Task: estimate the r²SCAN+rVV10 and PBEsol+U result for CuMnInTe3 (Cm).
Answer: ν of the strongest IR band 179 cm⁻¹, maximum IR mode intensity 109 km/mol, total intensity of the IR-active modes 621 km/mol and highest longitudinal-optic (LO) polar mode frequency 209 cm⁻¹

Task: estimate the r²SCAN+U and HSE06 result for monoclinic ZnGaVO$_4$ (C2/m).
Answer: ν of the strongest IR band 403 cm⁻¹, maximum IR mode intensity 1203 km/mol, total intensity of the IR-active modes 4728 km/mol and highest longitudinal-optic (LO) polar mode frequency 703 cm⁻¹

Q: What does r²SCAN and HSE06 give for rhombohedral Mg$_2$InIrO$_6$ (R3)?
A: The ν of the strongest IR band is 497 cm⁻¹, the maximum IR mode intensity is 3065 km/mol, the total intensity of the IR-active modes is 8698 km/mol and the highest longitudinal-optic (LO) polar mode frequency is 720 cm⁻¹.

Task: estimate the r²SCAN+rVV10 and r²SCAN result for orthorhombic UO$_2$(OH)$_2$ (uranyl hydroxide) (Cmce).
Answer: ν of the strongest IR band 3460 cm⁻¹, maximum IR mode intensity 3735 km/mol, total intensity of the IR-active modes 6958 km/mol and highest longitudinal-optic (LO) polar mode frequency 3561 cm⁻¹

Task: estimate the r²SCAN result for orthorhombic La$_2$ZrO$_5$ (Pnma).
Answer: ν of the strongest IR band 295 cm⁻¹, maximum IR mode intensity 1489 km/mol, total intensity of the IR-active modes 8736 km/mol and highest longitudinal-optic (LO) polar mode frequency 666 cm⁻¹

Q: What does r²SCAN give for cubic CdZn$_7$Se$_8$ (F-43m)?
A: The ν of the strongest IR band is 198 cm⁻¹, the maximum IR mode intensity is 1149 km/mol, the total intensity of the IR-active modes is 2769 km/mol and the highest longitudinal-optic (LO) polar mode frequency is 243 cm⁻¹.

Q: What does r²SCAN+U and HSE06 give for Co3Cr4(PO4)6 (P-1)?
A: The ν of the strongest IR band is 908 cm⁻¹, the maximum IR mode intensity is 5943 km/mol, the total intensity of the IR-active modes is 32956 km/mol and the highest longitudinal-optic (LO) polar mode frequency is 1273 cm⁻¹.

Task: estimate the r²SCAN+U and HSE06 result for triclinic CuNi$_2$TeO$_6$ (P1).
Answer: ν of the strongest IR band 478 cm⁻¹, maximum IR mode intensity 982 km/mol, total intensity of the IR-active modes 5860 km/mol and highest longitudinal-optic (LO) polar mode frequency 730 cm⁻¹

Task: estimate the r²SCAN result for Na3NiH5 (Cmcm).
Answer: ν of the strongest IR band 1674 cm⁻¹, maximum IR mode intensity 2255 km/mol, total intensity of the IR-active modes 7369 km/mol and highest longitudinal-optic (LO) polar mode frequency 1901 cm⁻¹

Task: estimate the r²SCAN result for tetragonal Ba$_2$ZnN$_2$ (I4/mmm).
Answer: ν of the strongest IR band 651 cm⁻¹, maximum IR mode intensity 2651 km/mol, total intensity of the IR-active modes 5167 km/mol and highest longitudinal-optic (LO) polar mode frequency 756 cm⁻¹

Q: What does r²SCAN give for monoclinic CsYMo$_2$O$_8$ (P2/c)?
A: The ν of the strongest IR band is 763 cm⁻¹, the maximum IR mode intensity is 2378 km/mol, the total intensity of the IR-active modes is 8564 km/mol and the highest longitudinal-optic (LO) polar mode frequency is 966 cm⁻¹.

Q: What does r²SCAN give for double perovskite Sr$_2$SmSbO$_6$?
A: The ν of the strongest IR band is 353 cm⁻¹, the maximum IR mode intensity is 979 km/mol, the total intensity of the IR-active modes is 7870 km/mol and the highest longitudinal-optic (LO) polar mode frequency is 701 cm⁻¹.

Q: What does r²SCAN give for Zn2Al2S5 (P21)?
A: The ν of the strongest IR band is 434 cm⁻¹, the maximum IR mode intensity is 451 km/mol, the total intensity of the IR-active modes is 3454 km/mol and the highest longitudinal-optic (LO) polar mode frequency is 511 cm⁻¹.

Q: What does r²SCAN+rVV10 and r²SCAN give for monoclinic Sr$_2$Bi$_2$O$_2$Te$_3$ (C2/m)?
A: The ν of the strongest IR band is 468 cm⁻¹, the maximum IR mode intensity is 1845 km/mol, the total intensity of the IR-active modes is 5561 km/mol and the highest longitudinal-optic (LO) polar mode frequency is 533 cm⁻¹.

Q: What does r²SCAN+U and HSE06 give for K2FeP2O7 (P-421m)?
A: The ν of the strongest IR band is 1046 cm⁻¹, the maximum IR mode intensity is 1776 km/mol, the total intensity of the IR-active modes is 6577 km/mol and the highest longitudinal-optic (LO) polar mode frequency is 1236 cm⁻¹.

Q: What does r²SCAN+rVV10 and PBEsol+U give for Br₆Li₂U (P3̄1c, trigonal)?
A: The ν of the strongest IR band is 176 cm⁻¹, the maximum IR mode intensity is 901 km/mol, the total intensity of the IR-active modes is 1710 km/mol and the highest longitudinal-optic (LO) polar mode frequency is 277 cm⁻¹.

Q: What does r²SCAN give for orthorhombic BaGaON (Pca2$_1$)?
A: The ν of the strongest IR band is 608 cm⁻¹, the maximum IR mode intensity is 597 km/mol, the total intensity of the IR-active modes is 3246 km/mol and the highest longitudinal-optic (LO) polar mode frequency is 747 cm⁻¹.

Task: estimate the r²SCAN+rVV10 and r²SCAN result for GeTeSe (P1).
Answer: ν of the strongest IR band 202 cm⁻¹, maximum IR mode intensity 129 km/mol, total intensity of the IR-active modes 440 km/mol and highest longitudinal-optic (LO) polar mode frequency 296 cm⁻¹

Q: What does r²SCAN+U and HSE06 give for monoclinic Ca$_2$ZnFeSi$_4$O$_{12}$ (C2)?
A: The ν of the strongest IR band is 863 cm⁻¹, the maximum IR mode intensity is 2146 km/mol, the total intensity of the IR-active modes is 14202 km/mol and the highest longitudinal-optic (LO) polar mode frequency is 1130 cm⁻¹.

Task: estimate the r²SCAN and HSE06 result for monoclinic LiLa$_2$RuO$_6$ (P2$_1$/c).
Answer: ν of the strongest IR band 366 cm⁻¹, maximum IR mode intensity 945 km/mol, total intensity of the IR-active modes 10344 km/mol and highest longitudinal-optic (LO) polar mode frequency 689 cm⁻¹

Q: What does PBEsol+U give for Li2EuSiO4 (P3121)?
A: The ν of the strongest IR band is 873 cm⁻¹, the maximum IR mode intensity is 677 km/mol, the total intensity of the IR-active modes is 4554 km/mol and the highest longitudinal-optic (LO) polar mode frequency is 946 cm⁻¹.

Q: What does r²SCAN+rVV10 and r²SCAN give for triclinic CaSn$_2$F$_6$ (P-1)?
A: The ν of the strongest IR band is 440 cm⁻¹, the maximum IR mode intensity is 373 km/mol, the total intensity of the IR-active modes is 3300 km/mol and the highest longitudinal-optic (LO) polar mode frequency is 523 cm⁻¹.

Q: What does r²SCAN give for LiVO2(TeO3) (P212121)?
A: The ν of the strongest IR band is 718 cm⁻¹, the maximum IR mode intensity is 1172 km/mol, the total intensity of the IR-active modes is 7681 km/mol and the highest longitudinal-optic (LO) polar mode frequency is 962 cm⁻¹.

Q: What does r²SCAN and PBEsol+U give for tetragonal La$_2$IrO$_5$ (I4/m)?
A: The ν of the strongest IR band is 604 cm⁻¹, the maximum IR mode intensity is 2293 km/mol, the total intensity of the IR-active modes is 8712 km/mol and the highest longitudinal-optic (LO) polar mode frequency is 678 cm⁻¹.

Task: estimate the r²SCAN result for orthorhombic Dy$_2$SiO$_4$Se (Pbcm).
Answer: ν of the strongest IR band 946 cm⁻¹, maximum IR mode intensity 966 km/mol, total intensity of the IR-active modes 5980 km/mol and highest longitudinal-optic (LO) polar mode frequency 1001 cm⁻¹

Task: estimate the r²SCAN+U and HSE06 result for CuInCr4Se8 (F-43m).
Answer: ν of the strongest IR band 265 cm⁻¹, maximum IR mode intensity 1529 km/mol, total intensity of the IR-active modes 1872 km/mol and highest longitudinal-optic (LO) polar mode frequency 288 cm⁻¹

Q: What does r²SCAN give for trigonal Ca$_2$SnS$_3$ (P-3m1)?
A: The ν of the strongest IR band is 219 cm⁻¹, the maximum IR mode intensity is 1201 km/mol, the total intensity of the IR-active modes is 3520 km/mol and the highest longitudinal-optic (LO) polar mode frequency is 331 cm⁻¹.

Task: estimate the r²SCAN+U and HSE06 result for tetragonal LiFe$_2$F$_6$ (P4$_2$nm).
Answer: ν of the strongest IR band 444 cm⁻¹, maximum IR mode intensity 556 km/mol, total intensity of the IR-active modes 2887 km/mol and highest longitudinal-optic (LO) polar mode frequency 598 cm⁻¹

Task: estimate the r²SCAN result for CdZn3O4 (Pmn21).
Answer: ν of the strongest IR band 378 cm⁻¹, maximum IR mode intensity 1327 km/mol, total intensity of the IR-active modes 4212 km/mol and highest longitudinal-optic (LO) polar mode frequency 553 cm⁻¹

Task: estimate the r²SCAN result for trigonal MgPdF$_6$ (P-31c).
Answer: ν of the strongest IR band 573 cm⁻¹, maximum IR mode intensity 769 km/mol, total intensity of the IR-active modes 2225 km/mol and highest longitudinal-optic (LO) polar mode frequency 676 cm⁻¹

Q: What does r²SCAN give for monoclinic LuNbO$_4$ (lutetium niobate) (P2/c)?
A: The ν of the strongest IR band is 660 cm⁻¹, the maximum IR mode intensity is 1415 km/mol, the total intensity of the IR-active modes is 6410 km/mol and the highest longitudinal-optic (LO) polar mode frequency is 842 cm⁻¹.

Task: estimate the r²SCAN result for tetragonal HfZr$_2$Ni$_4$Sb$_4$ (I-42m).
Answer: ν of the strongest IR band 235 cm⁻¹, maximum IR mode intensity 863 km/mol, total intensity of the IR-active modes 2495 km/mol and highest longitudinal-optic (LO) polar mode frequency 255 cm⁻¹